{"formula": "SiGe", "sg": "P1", "case": "neutral Si vacancy (V(Si)) (site 4 of 4), 32 atoms/cell", "xc": "r2SCAN0", "total spin magnetic moment of the cell [μ_B]": 0.000, "largest single-site spin moment (m_max) [μ_B]": 0.001}
{"formula": "scrutinyite-type SnO₂", "case": "neutral Sn vacancy (V(Sn)), 48 atoms/cell", "xc": "DFT (PBEsol)", "total spin magnetic moment of the cell [μ_B]": 4, "largest single-site spin moment (m_max) [μ_B]": 0.521}
{"formula": "Cs₃La₃Si₂I₄", "sg": "Cc", "case": "Ca replacing La (Ca(La)) (site 1 of 3), 1 in every 6 substituted", "xc": "DFT (PBE)", "total spin magnetic moment of the cell [μ_B]": 1, "largest single-site spin moment (m_max) [μ_B]": 0.151}
{"formula": "S", "sg": "P3₁21", "case": "substitutional Sb atom (Sb(S)), 1 in every 27 substituted", "xc": "DFT (PBE)", "total spin magnetic moment of the cell [μ_B]": 1, "largest single-site spin moment (m_max) [μ_B]": 0.287}
{"formula": "β-Si3N4", "sg": "P63/m", "case": "Al substituting for Si, 1 in 12", "xc": "DFT (PBEsol)", "remark": "doubtful: the moment doesn't fit the electron count, so bands are partly filled on this k-mesh", "total spin magnetic moment of the cell [μ_B]": 0.776, "largest single-site spin moment (m_max) [μ_B]": 0.129}
{"formula": "1T-TiS2", "sg": "P-3m1", "case": "V substituting for Ti, under +1% of biaxial strain in the (0001) plane, 1 in 9", "xc": "DFT-LDA", "remark": "doubtful: the moment doesn't fit the electron count, so bands are partly filled on this k-mesh", "total spin magnetic moment of the cell [μ_B]": 0.745, "largest single-site spin moment (m_max) [μ_B]": 0.595}
{"formula": "HfSnO₄", "sg": "Cmmm", "case": "neutral Hf vacancy (V(Hf)), 24 atoms/cell", "xc": "DFT (PBE)", "total spin magnetic moment of the cell [μ_B]": 3.967, "largest single-site spin moment (m_max) [μ_B]": 0.645}
{"formula": "MnPS₃", "sg": "C2/m", "case": "neutral S vacancy (V(S)) (site 1 of 2), 30 atoms/cell", "xc": "rev-vdW-DF2", "total spin magnetic moment of the cell [μ_B]": 0.000, "largest single-site spin moment (m_max) [μ_B]": 4.143}